- Gd2O2Te (space group I4/mmm), neutral O vacancy: DFT (r2SCAN) M_tot(with vacancy) − M_tot(pristine) 0.00 μ_B
- Hf4GaN2 (space group Cmcm, No. 63), isolated P solute atom: DFT (r2SCAN) enthalpy of solution of P substituting for N -1.43 eV, N-site substitutional solution enthalpy of P at solute saturation 1.10 eV, misfit volume of substitutional phosphorus on the nitrogen sublattice 13.9 Å³